Computed values

r²SCAN+rVV10 gives the etch step (*N)2(*NH)SiH + HF(g) → (*N)(*NH)SiHF + *NH (HF breaking the Si-N back bond (to *N)) on β-Si3N4(0001) with surface Si-H and NH densities of 6.0 and 6.0 nm⁻² (periodic slab with a lateral area of 1.50 nm²) (remark: charges from the smooth valence density) a total Bader charge Q of the gas-derived atoms in the adsorbed-product structure of -0.45 e.